Computed values

r2SCAN+rVV10 and r2SCAN predicts that Bi2In4S9 [No. 11] has a wavenumber of the most intense infrared band of 117 1/cm, a highest infrared intensity among the vibrational modes of 1732 km/mol, a total infrared absorption intensity of 7904 km/mol and a highest infrared-active longitudinal optical mode frequency of 365 1/cm.
r2SCAN+rVV10 predicts that Cu2HgSnTe2Se2 [No. 5] (evaluated at temperature T = 300 K) has a lattice thermal conductivity along the a axis of 1.6 W/(m·K), a κ_lat (b axis) of 2.1 W/(m·K) and a c-axis lattice thermal conductivity of 2.0 W/(m·K).
r2SCAN+rVV10 predicts that gamma-InSe has an rms displacement of In along c at 298 K of 0.149 Å, an rms thermal displacement of In atoms normal to the c axis at 298 K of 0.126 Å, an rms displacement of Se along c at 298 K of 0.150 Å and an rms thermal displacement of Se atoms normal to the c axis at 298 K of 0.118 Å.
r2SCAN+rVV10 and r2SCAN gives BaSrMgP2 [No. 36] (remark: signs depend on the cell's orientation) a piezoelectric strain coefficient d15 of -1.9 pC/N, a piezoelectric strain coefficient d24 of -19.6 pC/N, a piezoelectric strain coefficient d31 of -0.5 pC/N, a piezoelectric strain coefficient d32 of -8.1 pC/N and a piezoelectric strain coefficient d33 of 6.2 pC/N.
HSE06 gives the XPS Al 2p3/2 signal of SrAl4 [No. 139] a BE relative to EF of 72.64 eV.
r2SCAN+SOC gives positive charge carriers (holes) in GeTe2 [No. 122] (remark: The undoped crystal's own electrons and holes change the coefficient by 10 μV/K or more up to 10¹⁹ per cm³ at 600 K and up to 10²⁰ at 900 K, and the second set's often at heavier doping and lower temperature too. Those values, of which some even have their sign reversed, hang on the gap, and on giving electrons and holes the same relaxation time. r2SCAN usually makes a gap too narrow. HSE06 gives these bands a gap of 0.61 eV) a maximum PF/τ at 300 K with a Seebeck coefficient of at least 100 μV/K in magnitude of 3.4 ×10¹⁰ W/(m K² s) and a maximum PF/τ at 600 K with a Seebeck coefficient of at least 100 μV/K in magnitude of 24 ×10¹⁰ W/(m K² s).
HSE06+SOC predicts that alpha-GaGeTe has a ratio of electrical conductivity to relaxation time at 600 K without doping of 0.0028 ×10¹⁸ per Ω m s and a ratio of electrical conductivity to relaxation time at 900 K without doping of 0.067 ×10¹⁸ per Ω m s.
r²SCAN gives Ba3Sc2F12 [No. 127] a mean atomic volume of 14.8 Å³/atom.
HSE06+SOC gives AuGeP [No. 5] a σ/τ (no doping, third principal direction, T = 300 K) of 1e-05 ×10¹⁸ per Ω m s, a σ/τ (no doping, third principal direction, T = 600 K) of 0.011 ×10¹⁸ per Ω m s and a σ/τ (no doping, third principal direction, T = 900 K) of 0.18 ×10¹⁸ per Ω m s.
r2SCAN+SOC predicts that CdIn2Se4 [No. 121] has an intrinsic Seebeck coefficient along the a axis at 600 K of -661 uV/K, an intrinsic Seebeck coefficient along the a axis at 900 K of -435 uV/K, an intrinsic c-axis thermopower at 600 K of -723 uV/K and an intrinsic c-axis thermopower at 900 K of -482 uV/K.
HSE06+SOC predicts that AgCdInS3 [Cm] has an intrinsic S at 900 K of -438 uV/K.
HSE06+SOC gives electrons as charge carriers in CaPdTe [No. 194] a maximum PF/τ at 300 K with a Seebeck coefficient of at least 100 μV/K in magnitude of 1.4 ×10¹⁰ W/(m K² s).